{"formula": "Y24Al7TcO48", "sg": "P1", "xc": "r2SCAN", "D_calc [g/cm^3]": 5.05, "energy relative to competing phases [meV atom⁻¹]": 49, "energy of cohesion [eV atom⁻¹]": 6.98}
{"formula": "ThGe2 (thorium germanide)", "sg": "#65", "xc": "r2SCAN+rVV10", "shear modulus [GPa]": 56, "tensile modulus [GPa]": 142}
{"formula": "Ca7YCo2O12", "sg": "R3", "xc": "r2SCAN+U", "remark": "the magnetic order is undecided", "maximum local magnetic moment [μ_B]": 1.05, "saturation magnetic polarisation J_s [T]": 0.04, "energy advantage of parallel spin alignment over the best alternative arrangement [meV per magnetic atom]": -0.4}
{"formula": "FeCo3Al2", "sg": "P-3m1", "xc": "r2SCAN", "maximum local magnetic moment [μ_B]": 2.90, "saturation magnetic polarisation J_s [T]": 0.88, "modulus of the electron spin polarization P(E_F) [%]": 28, "energy advantage of parallel spin alignment over the best alternative arrangement [meV per magnetic atom]": 59}
{"formula": "Pd2B (palladium boride)", "sg": "#58", "xc": "PBEsol", "magnetic moment [μB/atom]": 0.0}
{"formula": "BaPdGe (barium palladium germanide)", "sg": "#198", "case": "(1 1 1) face", "xc": "r2SCAN", "ΔE_ads of undissociated H2 at the r²SCAN level [eV]": -0.13}
{"formula": "Zr2TaRu5B2", "sg": "P4/mbm", "xc": "r2SCAN", "V/N [Å3/atom]": 14}
{"formula": "Zr4SiN2", "sg": "Cmcm", "case": "interstitial B", "xc": "r2SCAN", "binding energy of a single interstitial B atom [eV]": -1.22, "excess volume of the cell with one added B atom over the pristine cell [Å^3]": 9.2, "difference in total cell magnetic moment (with minus without one interstitial B atom) [μ_B]": 0.00}